Simulation summary

Crystal	Symmetry	Theory	B0 [GPa]	measured
Mg₂Hf₃Cu	P4/mmm	MACE-MPA-0 (machine-learned potential)	75	-
NiIn₂	Fm-3m	DFT-HSE06	90	-
Li₄HfPtO₆	C2	DFT-PBEsol	99	-
Sc₃Al₂GaN₆	P3m1	DFT-PBEsol	161	-
Cd₂AgZn	Pm	DFT-r2SCAN	76	-
KNaTl₂Si₂	P4mm	PET-OMat-S (machine-learned potential)	23	-
Rh	R-3m	DFT-PBEsol	296	Rh (Fm-3m): bulk modulus 269 GPa
ZrTi₂Co₆Sn₃	Immm	DFT-PBEsol	181	-